First-principles data

formula & system & functional & remark & wave number (harmonic) [cm-1] \\
\hline
hydroxylated monoclinic HfO2(-111), with 2.3 terminal OH and 2.3 bridging OH per nm² & band of the torsion of OH bonded to Hf (mixed with the Hf-O stretch of OH bonded to Hf; one mode per cell) at the reacting site before the step OH* + MeSO3H → O3SMe* + H2O, 1.3 nm² cell & r²SCAN+rVV10 & such values missed their lab check in r2SCAN+rVV10 & 533 \\
amorphous SiO₂ with 4.1 OH/nm² & band of the symmetric Si-O stretch of OH bonded to Si (one mode per cell) at the reacting site after the step O-H* + SiMe3Cl → O-SiMe3* + HCl, 1.5 nm² cell & PBEsol & such values missed their lab check in r2SCAN+rVV10; one small patch, and a learned potential made the glass; the product may have lower forms & 877 \\